Simulation summary

Q: What does WC give for MgZn3Se3Te (space group P3m1)?
A: The lowest zone-center optical phonon frequency (negative if imaginary) is 37.13 cm⁻¹.

Task: estimate the LDA result for RbMgBiBr$_{6}$ (space group P312, No. 149) (with the lattice vectors of CsMgBiBr$_{6}$) (remark: without LO-TO splitting).
Answer: highest optical phonon frequency at Γ 244 cm⁻¹

Q: What does LDA give for In$_{4}$AlAs$_{2}$P$_{3}$ (space group Imm2, No. 44)?
A: The atomic volume is 24.9 A^3/atom.

Q: What does r²SCAN give for In4SbPBi2 (space group I-4) (+2% biaxial strain in the (001) plane)?
A: The (001) out-of-plane strain is -2.240 %.

Task: estimate the HSE06 result for Mg$_{3}$VO$_{4}$ (space group Cmmm, No. 65) (remark: not the ground state).
Answer: computed bandgap 2.20 eV

Task: estimate the r²SCAN result for FrK$_{4}$Br$_{5}$ (space group Immm, No. 71) (remark: without LO-TO splitting).
Answer: highest optical phonon frequency at Γ 140 cm⁻¹

Q: What does MACE-MPA-0 (machine-learned potential) give for Al$_{2}$ZrO$_{5}$ (space group Cmcm, No. 63) (under biaxial strain of +0.5% in the (001) plane)?
A: The strain energy is 0.496 meV/atom and the mean biaxial stress (tension positive) is 1.367 GPa.

Q: What does N12 give for LuPdSi (space group P6$_{3}$/mmc, No. 194)?
A: The ΔE$_{f}$ is -0.98 eV atom⁻¹.